CdCs₂O₄Zn₂ (C2/m); HSE06; highest phonon frequency at q = 0 for the cell used in the calculation: 471.8 cm-1
Mg₂STe (Cm); PET-OMAD-S+D3(BJ) (machine-learned potential); highest phonon frequency at q = 0 for the cell used in the calculation: 357.9 cm-1
AgCdCl₂I (Cm); r2SCAN; highest phonon frequency at q = 0 for the cell used in the calculation: 239.1 cm-1
InPd₃ (R-3m); PET-OMat-S (machine-learned potential); highest phonon frequency at q = 0 for the cell used in the calculation: 187.8 cm-1